DFT results

* ScAg2In (space group Fm-3m), r2SCAN structure: r2SCAN product ρλ of resistivity and mean free path (constant mean free path) 15.4 ×10⁻¹⁶ Ω m²
* Rh (space group Fm-3m), Cr on Rh's site at the 1/2⟨110⟩ 60° dislocation, Burgers vector 1/2⟨110⟩, line along ⟨110⟩, glide plane (111), one defect per 8.0 Å of line: r²SCAN on PBEsol geometries (remark: this method missed its lab check in other metals) binding energy to the dislocation (positive if they attract) 0.11 eV
* the reaction Mo((CH3)3CN)2* + O* → Mo(CH3C(CH2)(CH3)N)((CH3)3CN)* + OH* on Mo(321): RPBE//rev-vdW-DF2 (remark: this method puts whole depositions too far uphill) reaction energy (each species adsorbed separately) -0.33 eV
* conversion of Ru(CH3CH(CH2)CH3)F4* + H* to RuF4* + CH3CH(CH3)CH3* over the Al-terminated (100) surface of RuAl: rev-vdW-DF2 (remark: the saddle is only one stage's, and another may be higher; a much lower path may exist; DFT didn't follow the whole path) Ru-C distance in the transition state (breaking bond) 2.25 Å, C-H distance in the transition state (forming bond) 1.53 Å, magnitude of the transition state's imaginary frequency (rigid slab) 454 cm-1, net Bader charge on the adsorbate in the transition state -2.51 e, zero-point correction to the forward barrier 0.03 eV